DFT results

1. SiC in P63mc, Sc on Si's site at the Si core of the basal 90° Shockley partial, 4H polytype, Burgers vector 1/3⟨1-100⟩, line along ⟨11-20⟩, glide plane (0001), core structure: glide set, with the single-period reconstruction, one defect per 12.3 Å of line: dielectric-dependent r²SCAN hybrid on r²SCAN geometries (remark: the same calculation in r2SCAN missed its lab check in Si; the clean core has a lower form, which was corrected for) binding energy to the dislocation (positive if they attract, Fermi level at mid-gap, charge 0 at the core and -1 in the bulk) 1.35 eV